{"formula": "C49-TiSi2/InGaAs2(110)", "xc": "r²SCAN with HSE06 band edges", "remark": "this method failed a lab check: a barrier's change between two contacts on one III–V crystal; this method failed a lab check: a barrier's change between two nitrides or other such compounds on Si or Ge", "n-type SBH [eV]": 0.160, "p-type SBH [eV]": 0.359}
{"formula": "RbLuO2(10-14) on a RbDyO2(10-14) substrate", "xc": "r²SCAN+rVV10 with HSE06 band edges", "remark": "4f levels left out", "VBM of RbLuO2 relative to RbDyO2 [eV]": 0.0934, "CBM of RbLuO2 relative to RbDyO2 [eV]": 0.227}
{"formula": "1L-PdS2/1L-HfSe2", "xc": "HSE06 with r²SCAN's spin-orbit shift", "calculated band gap E_g of HfSe2 [eV]": 1.13, "calculated band gap E_g of PdS2 [eV]": 2.21}
{"formula": "ZnSe(110) on a Ba3As14(010) substrate, coincidence cell 2", "xc": "r²SCAN+rVV10 with HSE06 band edges", "VBM of ZnSe relative to Ba3As14 [eV]": -0.131, "CBM of ZnSe relative to Ba3As14 [eV]": 0.452}
{"formula": "rhombohedral Al2O3(01-12)/InPO4(010) stack", "xc": "r²SCAN+rVV10", "interfacial work of separation [J/m2]": 0.776, "smallest cross-interface atomic separation [angstrom]": 1.85, "interfacial dipole [eV]": 0.240}
{"formula": "MgS(100)/Na2Te(111) stack", "xc": "r²SCAN+rVV10", "interfacial work of separation [J/m2]": 0.268, "smallest cross-interface atomic separation [angstrom]": 2.81, "interfacial dipole [eV]": 0.692}
{"formula": "FeCo(110)/BaSnO3(110) stack", "xc": "r²SCAN+rVV10", "smallest cross-interface atomic separation [angstrom]": 1.96, "interfacial dipole [eV]": 0.384}
{"formula": "orthorhombic V5CuB6", "sg": "No. 59", "xc": "DFT (r2SCAN)", "enthalpy of formation [eV/atom]": -0.8}